Within HSE06, BeCu2SnTe4 (beryllium copper tin telluride) (I-42m) is found to have a volume of 27.1 Å³/atom. Sr2PtH4 (strontium platinum hydride) (I4/mmm) was studied in PET-OMat-S (machine-learned potential), where its volume equals 14.9 Å³/atom. Within PBEsol, HfAl2Si (hafnium aluminum silicide) (Cmcm) is found to have a volume of 16.2 Å³/atom. Ca2IrH5 (calcium iridium hydride) (I4mm) was studied in PBEsol, where its volume equals 11.5 Å³/atom.